Computed values

Formula	Symmetry	System	Method	Remark	Result	expt.
(10-10)-oriented Hf6 Pt1 Se2 surface	P-62m, No. 189	19.2 Å film	HISS	doubtful: it includes the strain energy of another functional's geometry	γ_surf 1.20 J/m²	-
quadruple perovskite BiMn7O12	Cm, No. 8	neutral O-site vacancy (site 4 of 8), 40-atom cell	HSE	-	total spin magnetic moment of the cell 57.97 μ_B; maximum local spin moment 4.154 μ_B	-
Rb4CaBr6	R-3c	neutral Ca vacancy, 44-atom cell	HSE	doubtful: the run may have ended in a false, metastable or unconverged electronic or spin state	calculated max. energy gap near EF 3.723 eV; calculated occupied-unoccupied gap 1.301 eV; maximum local spin moment 0.271 μ_B	-
Ge2 Lu2 O7	C2/m, No. 12	-	rSCAN	doubtful: it includes the strain energy of another functional's geometry	formation energy -2.86 eV atom⁻¹	-
Pd1 Sb1 Sr1	-	(11-20)-cut slab, about 9 Å thick (on the ordered crystal's own axes), with Bi for the outermost Sb	HSE	-	calculated Eg 0.00 eV	-
Bi3 S4	R-3m, No. 166	-	HSEsol	-	calculated Eg 0.00 eV	-
ordered Hg0.25Zn0.75S	Pm, No. 6	P-on-S substitution (site 3 of 4), 1 in 16	r²SCAN+D4	-	ΔE_sub 2.67 eV	-
(10-10)-oriented Ga2 Hf6 Pd1 surface	P-62m, No. 189	20.2 Å film	mBEEF	doubtful: it includes the strain energy of another functional's geometry	γ_surf 2.05 J/m²	-
N1 O2 Ti6	P4_2/mnm, No. 136	-	GGA-PBEsol	-	mean atomic volume 12.0 Å³ per atom	-
Ca2AgN	Cmcm	-	PET-OMAD-S (machine-learned potential)	without LO-TO splitting	ω_max(Γ) 459 cm^-1	-
Mo1 N4 Nb3	P-6m2, No. 187	neutral N-site vacancy (next to 6 Nb), 32-atom cell	GGA-PBEsol	-	density of states within about 0.4 eV of the Fermi energy 0.429 states/eV per atom	-
Al1 Pt3 Si4 Y2	P-4m2, No. 115	neutral Pt antisite on the Y site, 30-atom cell, from the pure elements	r²SCAN+SOC	doubtful: it includes the strain energy of another functional's geometry	E_f 3.52 eV	-
Ag1 Al3 Ge2 La3	P31m, No. 157	neutral Ge self-interstitial, 27-atom cell	N12	-	density of states within about 0.4 eV of the Fermi energy 0.493 states/eV per atom	-
BaMg2AuZn	I4mm	-	r²SCAN	-	density of states within about 0.4 eV of the Fermi energy 0.621 states/eV per atom	-
(100)-oriented Ca1 K2 S4 Sn2 surface	C2/m, No. 12	6.5 Å film	HISS	-	conduction band minimum below the vacuum level 2.27 eV	-
(110)-oriented Ag1 Ba4 Ca1 surface	P4/mmm, No. 123	8.7 Å film	WC	doubtful: it includes the strain energy of another functional's geometry	γ_surf 0.56 J/m²	-
(010)-oriented C1 Ge2 Si2 surface	Cm, No. 8	5.4 Å film	r²SCAN	-	γ_surf 1.44 J/m²	-
Bi2 Ce1 Li3	C2/m, No. 12	-	HISS	-	maximum local spin moment 1.005 μ_B	-
Ir1 Mg3 Y3 Zn2	P-62m, No. 189	-	PET-MAD-S 1.6 (machine-learned potential)	-	formation energy -0.44 eV atom⁻¹	-
NbRhCoGa	F-43m	(110) surface, 8.6 Å film	BEEF-vdW	doubtful	electron work function 4.60 eV	-
A15 Mo3Si	-	Cr-on-Si substitution, 1 in 8	SevenNet-0 (machine-learned potential)	-	ΔE_sub 1.77 eV	-
Ag2CdP2S6	C2/c	sheet, 1 layer	r²SCAN+D3(BJ)	-	formation energy -0.39 eV atom⁻¹	-
Ba5SrS4O2	C2/m	-	r²SCAN	-	formation energy -2.46 eV atom⁻¹	-
Co1 Pt4	-	(10-11)-cut slab, about 7 Å thick ({733} on the underlying cubic axes), with Ir for the outermost Pt	GGA-PBEsol	-	mean NN distance 2.563 Å; vertical distance between the top and bottom atoms 6.337 Å; separation between a replacement atom and the closest atom in the rest of the thin film 2.492 Å	-
Ag2 Al3 Cu2	R3m, No. 160	Ni-on-Cu substitution (next to 6 Al and 6 Cu), 1 in 8	HSE	-	density of states within about 0.4 eV of the Fermi energy 0.240 states/eV per atom	-
Ta3Mo2Fe	P4/mmm	(101) surface, 9.0 Å film	HISS	-	electron work function 3.52 eV	-
ordered Sc0.2In0.8N	-	(100)-cut slab, about 7 Å thick ({310} on the underlying cubic axes), with Ga for the outermost In	GGA-PBEsol	-	electron work function 5.05 eV	-
wurtz-stannite Cu2CdSnS4	-	P-on-S substitution (site 2 of 3), 12.5% P	HSE	-	calculated max. energy gap near EF 0.871 eV; calculated occupied-unoccupied gap 0.000 eV	undoped Cu2CdSnS4 (tetragonal, I-42m): band gap = 1.4 eV
Ni6 Pd1	I4/mmm, No. 139	Co-on-Ni substitution (site 2 of 3), 1 in 30	r²SCAN	-	ΔE_sub -0.11 eV	-
(100)-oriented K1 Mn1 Sb1 surface	P4/nmm, No. 129	4.5 Å film	GGA-PBEsol	not the ground state	density of states within about 0.2 eV of the Fermi energy 0.640 states/eV per atom; spin polarization P close to the Fermi level -4.24 %; maximum local spin moment 3.443 μ_B	-
Fe1 La2 O6 Sc1	P-1, No. 2	neutral interstitial Li, 30-atom cell	HSE	not the ground state; doubtful	calculated max. energy gap near EF 1.211 eV	-
MgV2O4	I41/amd	Cr substituting for V, 1 in 8	r²SCAN	-	unit-cell edge length a 5.896 Å; c lattice constant 8.492 Å; average nearest-neighbor distance at the 6-coordinate dopant site 1.999 Å	-